Calculated properties

Q: What does rVV10 give for a neutral Pd antisite on the Au site (Pd<sub>Au</sub>) in AuPdO<sub>2</sub> (space group P6<sub>3</sub>/mmc, hexagonal) (32-atom host supercell)?
A: The electronic density of states near the Fermi level (within about 0.4 eV) is 0.590 states/eV per atom.

Q: What does PBEsol+DMFT give for FePt2Ga (space group I4/mmm)?
A: The maximum PM-phase persistent d-shell moment is 2.720 μB and the max. d-shell μ<sub>inst</sub> is 2.870 μB.

Task: estimate the HSE06 result for a neutral Sb vacancy (site 8 of 8) in In5Ga3Sb8 (space group P1) (32-atom cell).
Answer: calculated energy gap between occupied and unoccupied states 0.000 eV

Q: What does r2SCAN give for Cu<sub>4</sub>Au<sub>2</sub>Pt<sub>3</sub>(1 0 0) (space group C2/m, monoclinic) (slab thickness = 8.0 Å)?
A: The work function Φ is 4.85 eV.

Task: estimate the HSE03 result for a neutral Pd antisite on the Ni site (Pd<sub>Ni</sub>) in NiPdGe (space group P4/nmm, tetragonal) (24-atom host supercell).
Answer: electronic density of states near the Fermi level (within about 0.4 eV) 0.154 states/eV per atom

Q: What does HSE06 give for a neutral vacancy on the Zn sublattice (V<sub>Zn</sub>) in InZnPd<sub>2</sub> (space group Fm-3m, cubic) (32-atom host supercell)?
A: The electronic density of states near the Fermi level (within about 0.4 eV) is 0.318 states/eV per atom.

Task: estimate the SevenNet-0 (machine-learned potential) result for PdCs<sub>2</sub>S<sub>2</sub> (space group Immm, orthorhombic) (remark: without LO-TO splitting).
Answer: ω<sub>max</sub>(Γ) 282 cm-1

Q: What does r2SCAN give for Au substituting for Pt (site 1 of 4) in V2Pt9Ag (space group P4/mmm) (1 in 18) (remark: doubtful)?
A: The net spin magnetization integrated over the cell is 4.092 μB.

Q: What does MACE-MPA-0 (machine-learned potential) give for a neutral vacancy on the Ir sublattice (V<sub>Ir</sub>) (next to 9 Ir and 3 Pt) in PtCoIr<sub>2</sub> (space group R3m, rhombohedral) (36 atoms per supercell, pure elements as reference)?
A: The formation energy is 1.54 eV.

Q: What does rVV10 give for an Al-for-Mn substitution (Al<sub>Mn</sub>) in manganese ditelluride (space group Cmcm, orthorhombic) (1 in every 8 substituted)?
A: The unit cell dimension a is 3.920 Å, the b is 6.632 Å, the cell length c is 12.45 Å, the average distance from the dopant site to its 6 nearest neighbors is 2.821 Å and the per-atom volume change ΔV/V<sub>0</sub> is 1.292 %.

Q: What does HSE06 give for AlInSc (space group P-6m2, hexagonal)?
A: The electronic density of states near the Fermi level (within about 0.2 eV) is 0.347 states/eV per atom and the Fermi-surface average of v<sub>F</sub> is 6.170 10⁵ m/s.

Q: What does BLYP give for neutral interstitial vanadium in VTi<sub>9</sub>Si<sub>6</sub> (space group P312, trigonal) (32-atom host supercell)?
A: The electronic density of states near the Fermi level (within about 0.4 eV) is 0.740 states/eV per atom.

Q: What does PBEsol give for Ti<sub>3</sub>PN(1 1 0) (space group Cmcm, orthorhombic) (slab thickness = 6.0 Å)?
A: The electronic density of states near the Fermi level (within about 0.2 eV) is 0.909 states/eV per atom.

Task: estimate the PBEsol result for a neutral vacancy on the Mo sublattice (V<sub>Mo</sub>) in MoW<sub>2</sub>Ge<sub>2</sub>Si<sub>4</sub> (space group I4mm, tetragonal) (36 atoms per supercell, pure elements as reference).
Answer: formation energy 3.49 eV

Q: What does r2SCAN give for Nb8Fe (space group Fmmm)?
A: The volume per atom is 17.1 Å^3/atom.

Task: estimate the PET-OMat-S (machine-learned potential) result for Ni<sub>2</sub>VSi<sub>3</sub> (space group P-4m2, tetragonal).
Answer: volume per atom 13.5 Å^3/atom